DFT results

When substitutional Cl on the Al site at the Σ3 (111)[1$\bar{1}$0] symmetric tilt grain boundary of CsCl-type IrAl (one solute per 0.62 nm² of GB, occupying the most loosely packed Al site) is calculated with r2SCAN meta-GGA (remark: not checked against measurements), the impurity segregation energy with respect to a substitutional lattice site in bulk IrAl (negative if bound) is -1.91 eV.